When CuLaGeH (P-3m1) is calculated with DFT-r2SCAN, the volume is 16.9 Å³ per atom. When rock salt lutetium monobismuthide is calculated with r²SCAN+rVV10, the volume is 29.3 Å³ per atom.